- beta-Ga$_2$O$_3$ (C2/m), pair made of calcium at the gallium position and an oxygen vacancy, O site with 3 Ga neighbours at a mean 1.91 Å and Ga site with 6 O neighbours at a mean 2.00 Å, magnetic moment 1 μ_B at q = +2 and 0 μ_B at q = +1, metastable configuration at q = +2: HSE06 mass-weighted displacement ΔQ between the charge states (+2/+1) 2.86 amu^½ Å, largest displacement of an atom between the charge states (+2/+1) 0.20 Å